Calculated properties

BAs (F-43m) with Mg on 6.25% of the B sites (2.3×10²¹ cm⁻³), periodic array of neutral dopants, at the undoped r2SCAN lattice, no spin-orbit coupling
functional: LAK on r²SCAN geometries
remark: not checked against measurements; the mass is rough, as the band is strongly mixed
doped-to-undoped band velocity ratio at the Fermi surface, corrected for supercell band folding: 0.87

amorphous CaMgSi2O6 network, reaction Ca-O + HF → Ca-F + H-O of one molecule with one Ca-O bond, at one 2.31 Å bond picked for a low transition state, with the attacked Ca bonded to 6 O, and the leaving O to 1 Si and 2 Ca at angles of 108° and 132° to the bond
functional: PBE0-D3(BJ) on r²SCAN+rVV10 geometries
remark: the same calculation in r2SCAN+rVV10 missed its lab check on reaction energies; a learned potential made the glass; other bonds change too; the search is unsure in glasses with a metal; the molecule falls apart with no barrier; the attacked bond doesn't fully break
energy of reaction from the separated gas molecule and glass, negative when energetically favored: -1.55 eV